{"compound": "InAl2P3", "space_group": "P3m1, No. 156", "system": "neutral P-on-In antisite (PIn), under -2.4% of biaxial strain in the (0001) plane ({111} on the underlying cubic axes), 24-atom cell, from the pure elements", "method": "MACE-MPA-0+D3(BJ) (machine-learned potential)", "formation energy E_f [eV]": 1.11}
{"compound": "VCrO2Cl2", "system": "sheet", "method": "r2SCAN+rVV10", "remark": "doubtful", "electron affinity [eV]": 5.59}
{"compound": "TaNb5N6", "space_group": "P-62m, No. 189", "method": "PBEsol", "electronic DOS in a window of about ±0.4 eV centered on the Fermi energy [states/eV per atom]": 0.202}
{"compound": "TiGe2SiO8", "space_group": "Pmmn, No. 59", "method": "rigid-ion Morse (force field)", "bulk modulus K [GPa]": 272}
{"compound": "CoNiSi4", "space_group": "R-3m, No. 166", "system": "neutral Si-on-Ni antisite (SiNi), 24-atom cell", "method": "AM05", "electronic DOS in a window of about ±0.4 eV centered on the Fermi energy [states/eV per atom]": 0.265}
{"compound": "thortveitite (Sc2Si2O7)", "space_group": "C2/m", "system": "Ti substituting for Sc, 1 in 6", "method": "PBEsol", "lattice parameter along the a axis [Å]": 6.461, "b [Å]": 8.481, "cell parameter along the c axis [Å]": 4.690, "mean distance between the dopant and its 6 nearest neighbours [Å]": 2.062, "relative variation of the volume per atom [%]": -0.833}
{"compound": "Mo5As4", "space_group": "I4/m, No. 87", "system": "(110) face, 6.8 Å film", "method": "PBEsol", "electronic DOS in a window of about ±0.2 eV centered on the Fermi energy [states/eV per atom]": 0.888}
{"compound": "Cd3Zn2S2Se3", "space_group": "Cm, No. 8", "system": "(010) face, 4.2 Å film", "method": "PBE", "⟨d_NN⟩ [Å]": 2.391, "distance between the top and bottom atomic planes of the slab [Å]": 3.251, "shortest nearest-neighbor distance [Å]": 2.296}